Simulation summary

Within hybrid DFT (HSE06), K$_2$Cu(SeO$_4$)$_2$ (space group P-1) is found to have a computed band gap E$_g$ of 4.10 eV.